According to RPBE at r2SCAN's lattice, Cᵢ in beta-Si₃N₄ (charge +3, Cs symmetry, local vibrational mode: the 3rd highest of 3, in a phonon gap) (remark: its lab check passed, but had no case like this; may lie within the host's longitudinal optical band) has a harmonic vibrational wavenumber of 748 cm⁻¹.
At the r2SCAN+rVV10 level, the band of the umbrella of CH3 bonded to C (2 modes per cell) at the reacting site after the step O-H* + Hf(MeCp)2Me(OMe) → O-Hf(MeCp)2(OMe)* + CH4 on α-cristobalite SiO₂(101) surface with 4.9 single silanol groups per nm² (in-plane cell area of 1.6 nm²) (remark: not checked against measurements; the product may have lower forms) shows an IR intensity per cell with the field normal to the surface of 1.8 km/mol.
According to HSE06 on r2SCAN geometries, an O atom (bonded to 5 Zn; 3.94 Å from the defect) at interstitial H (charge -1; as a hydroxyl; nearest metals Ga at 2.4 Å, Zn at 2.5 Å, Zn at 2.5 Å, Zn at 2.6 Å and Zn at 3.0 Å) in amorphous Ga-Zn mixed oxide with a molar Ga-to-Zn ratio of 1:5 (remark: such values missed their lab check; a learned potential made the glass; it may ionize in a larger cell; metals trap two of the electrons, and in HSE06 such forms are almost never as stable as charge +1; includes a lasting rearrangement of the glass) has a ¹⁷O quadrupole coupling C_Q (eQV_zz/h) of 1.77 MHz.
At the B3LYP-D4/C-PCM level, the third transition state in the aqueous oxidation of the Ge-S bond of GeH2(OH)-SGeH3 (a cluster model of GeS2) by Br2 (3 further explicit waters, etchant at 1 mol/L, multistep oxidation; at this point: H transfer) shows a Ge–S distance to the leaving group of 4.371 Å and an imaginary-mode frequency νi (magnitude) of 401 cm⁻¹.
According to r²SCAN, an O atom (bonded to 1 In, 2 Ga and 1 Zn; to 2 In and 2 Ga without the defect; 3.26 Å from the defect) at interstitial H (charge -1; as a hydroxyl; nearest metals Zn at 2.5 Å, In at 2.6 Å, In at 2.6 Å, Zn at 2.9 Å and Ga at 3.0 Å) in amorphous multicomponent oxide with In, Ga and Zn cations in a mole ratio of 2:2:1 (remark: not checked against measurements; a learned potential made the glass; metals trap two of the electrons, and in HSE06 such forms are almost never as stable as charge +1; includes a lasting rearrangement of the glass; without the cell's charged background, about 0.2 eV higher per unit of positive charge; with the core hole its sign may differ) has an O 1s binding energy shift in the initial-state approximation, relative to the O mean in the pristine film of 0.69 eV and an O 1s BE shift (initial state only, same atom, defective minus pristine) of 0.29 eV.
At the r2SCAN+rVV10 on r2SCAN geometries level, an extra Li atom in fluorosilicate glass (SiOF) with 7% F (charge +1, Fermi level at mid-gap, mean over cells' lowest sites) (remark: not checked against measurements; the glass is a bond-switching model) shows an incorporation energy with respect to bulk Li of -2.01 eV and a dissolution energy with respect to a free Li atom of -3.64 eV.
According to LDA, wurtzite Al₀.₆₇Sc₀.₃₃N doped with 8.33% La on the cation sites ((0001) film, +3% biaxial strain, one Al₂₈Sc₁₆La₄N₄₈ SQS) (remark: not checked against measurements) has a lattice constant a of 3.407 Å and a lattice constant c of 4.810 Å.
At the optB88-vdW//rev-vdW-DF2 level, scission of CH₃C(C)CH₃* into CH₃C(C)CH₂* and H* on γ-TiAl(110) terminated by Al (remark: the same calculation in rev-vdW-DF2 missed its lab check) shows an activation barrier relative to the adsorbed reactant of 1.13 eV.